DFT results

r2SCAN+rVV10 run on dicobalt hexacarbonyl tert-butylacetylene adsorbed on bare α-quartz SiO2(0001), closed by siloxane bridges, coverage 0.70 per nm², intact finished: slab deformation energy = 0.01 eV, energy cost of distorting the adsorbate from its free geometry to its adsorbed geometry = 0.01 eV, adsorbate-surface interaction energy relative to the deformed fragments = -0.72 eV, nonlocal vdW term of the adsorption energy = -0.58 eV